crystal & space group & case & functional & remark & net unpaired spin on all carbon atoms combined [electrons] & net unpaired spin on all iron atoms combined [electrons] & net unpaired spin on all silicon atoms combined [electrons] \\
\hline
3C-silicon carbide & F$\bar{4}$3m & Fe-on-Si substitution (FeSi), 3C structure, net charge 0, electron spin 2, approximate point group C3v & DD-PBE0 on HSE06 geometries & may be spin-contaminated & 0.33 & 3.42 & 0.24 \\